Computed values

At the r²SCAN level, hafnium(IV) sulfide [Pa-3, cubic] (remark: doubtful: it includes the strain energy of another functional's geometry) shows an E − E(Fd-3m) of 269.8 meV per atom.

According to r²SCAN, orthorhombic perovskite sodium metatantalate [Pnma, orthorhombic] (remark: doubtful: it includes the strain energy of another functional's geometry) has an E − E(Fd-3m) of -110.2 meV per atom.